Simulation summary

[binary-encounter-Bethe (BEB) theory on Hartree-Fock orbitals with an ωB97M-V threshold] gaseous PMe2(NEtMe), name: (ethylmethylamino)dimethylphosphine (remark: not checked against measurements): electron energy at the peak of the ionization cross section = 72 eV